Computed values

1. intermetallic MnNiCu2Al4 (space group No. 166): DFT-r2SCAN largest atomic moment 3.85 μB, magnetisation 0.42 T, size of the spin polarisation at Fermi level 23 %, lead of parallel spins over the best other order 9 meV per magnetic atom